First-principles data

We ran r2SCAN on an ordered substitutional alloy with Si occupying 1/8 of the As sites in GaAs [F-43m] (neutral Ga8As7Si cell of symmetry F-43m, in tension along [111], other stresses relaxed) and found that its Ga-As bond length (most elongated bond of this type) under a tensile strain of 0% is 2.459 Å, its Ga-As bond length (most elongated bond of this type) under a tensile strain of 1% is 2.471 Å, its Ga-As bond length (most elongated bond of this type) under a tensile strain of 2.5% is 2.492 Å, its Ga-As bond length (most elongated bond of this type) under a tensile strain of 5% is 2.531 Å, its Ga-As bond length (most elongated bond of this type) under a tensile strain of 7.5% is 2.579 Å and its Ga-As bond length (most elongated bond of this type) under a tensile strain of 10% is 2.638 Å.